Computed values

compound; symmetry; system; functional; theoretical band gap [eV]; expt.
Na2YAsO4; P2/m, #10; -; DFT-HSE06; 2.38; -
Zr2Zn3Al3; Pmmm; -1.5% biaxial strain in the (100) plane; DFT (LDA); 0.00; -
C8H6O4S2W; P-1, #2; P = 3 GPa; HSE06+D3; 2.32; -
ZnGaAlS4; I-4, #82; -; optB88-vdW; 3.08; -
C8H12S4; P-1, #2; -; rVV10; 1.40; -
Lu6Se5; C2/m, #12; -0.8% isotropic strain within the (001) plane; DFT-r2SCAN; 0.00; -
Ca2PbCl6; P-31m; -1.5% biaxial strain in the (0001) plane; HSE06+D3; 5.15; -
Cd2CrAl3O8; R-3m, #166; shear strain of +2.25% between the [11-20] and [0001] directions; DFT-HSE06; 4.10; -
RuGa; Immm, #71; -; DFT (LDA); 0.00; -
beta-NiAl; -; -; SCAN; 0.00; band gap 0 eV (CsCl structure, metallic, no gap)
MgZrF6; P4/mmm, #123; ordered, space group P4/mmm, 33% unlike pairs; r2SCAN+SOC; 0.36; -
Ca2H3Br; P-3m1, #164; -; DSH; 3.25; -
Ru5Ni2Si4; P3m1, #156; using the Ru5Ni2Ge4 cell parameters; DFT-PBEsol; 0.00; -
CuCl2; -; atomically thin sheet, -1.2% in-plane uniaxial strain perpendicular to the shortest lattice vector; r2SCAN+D4; 0.82; -
Li7NbO6; R3, #146; -; HSE06@PBE; 5.80; -
CoRuCuAl2; P4mm; +3.6% shear strain between [001] and [100]; DFT-PBEsol; 0.00; -
CaEuFe4Si4; Cmmm, #65; -3% isotropic strain within the (010) plane; DFT-PBEsol; 0.00; -
NaSmSe2; R-3m, #166; -; r2SCAN+SOC; 0.00; -
K4Au2PBi; Amm2; -1% uniaxial strain along [100]; LAK; 1.32; -
Y3Ni2Ag3; P-62m, #189; -; MS1; 0.00; -
In3PAsSb; Pm, #6; -; DFT-PBEsol; 0.00; -
Co8InSiAl6; Fmmm; spins alternating (010) planes; DFT-r2SCAN; 0.00; -
MgHg3S4; R3m; +2% uniaxial strain along [1-100]; DFT-r2SCAN; 0.29; -
TaSn3S4Te4; Pm, #6; using the TaMo3S4Te4 cell parameters; r2SCAN+D3(BJ); 0.00; -